First-principles data

Within DFT-PBEsol, the (11-20) surface of Sc4Pt2AgZn (space group R-3m) (4.7 Å film) is found to have a D(E) averaged from about 0.2 eV below to about 0.2 eV above EF of 0.928 states/eV per atom.
The (110) surface of ScPt2Zn (space group P4/mmm) (4.7 Å film) was studied in DFT (r2SCAN), where its calculated electronic band gap equals 0.00 eV.
Within DFT (r2SCAN), the Zr(Ti) defect in TiCo2Pt (space group P42/mmc) (1/8 substitution) (remark: doubtful: it includes the strain energy of another functional's geometry) is found to have a substitutional energy of 0.23 eV.
A (100) slab of SrCaGe (space group P4/nmm) (film thickness 22.0 Å) was studied in TASK, where its electron affinity equals 1.26 eV.
The La(Cu)× defect (site 1 of 2) in La2Cu3Ga (space group Fmmm) (pure-element reservoirs, 36-atom supercell) was studied in SevenNet-0 (machine-learned potential), where its formation energy equals 0.69 eV.
A (001) surface slab of LaRhAl2 (around 11 Å in thickness, indices relative to the ordered structure's axes, outermost Al exchanged for Sn) was studied in DFT-PBEsol, where its mean distance to the closest neighbouring atom equals 2.627 Å, its geometric thickness (center to center of the outermost atoms) equals 10.13 Å and its minimum distance d_min from a substitution site to any atom in the rest of the slab equals 2.710 Å.
Within r2SCAN+rVV10, CsKNiCl5 (space group Imm2) is found to have a hole conductivity effective mass (directional harmonic mean) of 1.592 m_0 and a maximum site-projected spin moment of 0.851 μB.
Within HISS, the (001) surface of MgAgCl3 (space group P21/m) (17.7 Å film) is found to have an electron affinity of 3.21 eV.
A (110) slab of PtAgCu2 (space group P4/mmm) (film thickness 5.9 Å) was studied in PET-OMat-S (machine-learned potential), where its surface energy γ equals 1.45 J/m2.
Fe5Sn3 (space group Cmmm) was studied in DFT-PBEsol, where its volume per atom equals 14.2 A^3/atom.
Within BEEF-vdW, the Mn(Ru) defect in CsCl-type ruthenium monosilicide (1/16 substitution) (remark: doubtful: it includes the strain energy of another functional's geometry) is found to have a substitutional energy of 0.46 eV.
Within DFT-PBEsol, a (001) slab of ordered W0.8Mo0.2Si2 (space group C2/m) (film thickness 14.8 Å) is found to have a vacuum work function of 5.08 eV.
Ta4SbS7 (space group P-3m1) (distant pair) was studied in MACE-MPA-0 (machine-learned potential) (remark: doubtful: it includes the strain energy of another functional's geometry), where its binding energy Eb of the defect pair (negative for attraction) equals 0.020 eV.
Au2Cu2SnBi (space group I4mm) was studied in DFT (r2SCAN), where its volume per atom equals 19.2 A^3/atom.
A (110) slab of RuIr2NiAl4 (space group P4mm) (film thickness 6.3 Å) was studied in r2SCAN+rVV10, where its D(E) averaged from about 0.2 eV below to about 0.2 eV above EF equals 0.489 states/eV per atom.
The (001) surface of USb (space group Fm-3m) (12.2 Å film) was studied in TM (remark: doubtful: it includes the strain energy of another functional's geometry), where its surface energy γ equals 0.65 J/m2.
Within hybrid DFT (HSE06), the As(Te) defect (site 2 of 3) in Cd3SeTe2 (space group P-4m2) (1/8 substitution) is found to have a calculated widest band gap in the vicinity of the Fermi level of 1.042 eV and a calculated electronic gap between occupied and empty levels of 0.000 eV.
The As(S) defect in MnNi3S4 (space group P-43m) (1/16 substitution) was studied in MACE-MPA-0 (machine-learned potential), where its substitutional energy equals 0.74 eV.
A (10-10) slab of CoAgAl2 (space group P-3m1) (film thickness 9.8 Å) was studied in DFT (r2SCAN), where its surface energy γ equals 1.00 J/m2.
Within r2SCAN+rVV10, Hf2FePdSb2 (space group I-42d) is found to have a volume per atom of 19.5 A^3/atom.
Within DFT-PBEsol, RhSn4 (space group I41/acd) is found to have a volume per atom of 22.8 A^3/atom.
The Ga(Zn) defect in Sr3Cu2Zn2Sb4 (space group P-3m1) (1/6 substitution) was studied in r2SCAN+D3(BJ)-ATM, where its calculated electronic gap between occupied and empty levels equals 0.000 eV.
A (100) slab of CuInGa3 (space group P21/m) (film thickness 11.9 Å) was studied in DFT (r2SCAN), where its mean distance to the closest neighbouring atom equals 2.592 Å, its z_max − z_min of the slab's atomic positions equals 10.96 Å and its shortest interatomic distance equals 2.434 Å.
CaCuCl4 (space group I4/mcm) was studied in PET-OMat-S (machine-learned potential), where its C44 equals 8.69 GPa, its highest phonon frequency at q = 0 for the cell used in the calculation equals 275.6 cm-1, its Poisson's ratio νH in the Hill approximation equals 0.347, its aggregate compressional wave velocity VP equals 4.446 km/s, its S-wave velocity of the polycrystalline material equals 2.152 km/s and its θD from elastic constants equals 252.0 K.
Within SG4, Pd8AuSn2 (space group Immm) is found to have a D(E) averaged from about 0.4 eV below to about 0.4 eV above EF of 0.484 states/eV per atom.
Within DFT (r2SCAN), ordered Zr2Se0.25S0.75 (space group Imm2) is found to have a theoretical density of 6.016 g/cm^3, a mean distance to the closest neighbouring atom of 2.674 Å, a cell length a of 3.461 Å, a cell length b of 24.04 Å, a cell length c of 6.004 Å and a S–neighbour distance averaged over the 6 closest atoms of 2.668 Å.
Within GW (G0W0 from r2SCAN), AgInSe2O8 (space group C2/m) is found to have a calculated widest band gap in the vicinity of the Fermi level of 3.986 eV and a calculated electronic gap between occupied and empty levels of 3.986 eV.
The Nb(In) defect in wolframite indium orthotantalate (space group P2/c) (1/4 substitution) was studied in GW (G0W0 from r2SCAN), where its calculated widest band gap in the vicinity of the Fermi level equals 3.398 eV and its calculated electronic gap between occupied and empty levels equals 1.346 eV.
The S(Cl) defect in a sheet of LiO2Cl (1/8 substitution) was studied in DFT (r2SCAN) (remark: doubtful), where its E_vac − E_VBM equals 4.66 eV.
The V(Al)× defect in Hf2Zr2Al3 (space group Cmmm) (pure-element reservoirs, 28-atom supercell) was studied in DFT-PBEsol, where its formation energy equals 2.89 eV.
Within hybrid DFT (HSE06), the In(Ag)× defect (site 3 of 8) in AuAg8In3 (space group P3m1) (supercell of 48 atoms) (remark: doubtful) is found to have a D(E) averaged from about 0.4 eV below to about 0.4 eV above EF of 0.213 states/eV per atom.
Within N12, the Sn(Cr) defect (8-fold site) in Cr4VTe8 (space group P-3m1) (1/8 substitution) (remark: doubtful: it includes the strain energy of another functional's geometry) is found to have a substitutional energy of 0.19 eV.